Calculated properties

EuRhH5 (space group P2_12_12_1) / hybrid DFT (HSE06) / computed smallest valence-to-conduction band separation at the same k-point: 1.38 eV
Rh6Zn5Ge (space group Cmmm) / DFT (r2SCAN) / single-crystal elastic constant C44: 109 GPa / single-crystal elastic constant C55: 108 GPa / single-crystal elastic constant C66: 64.3 GPa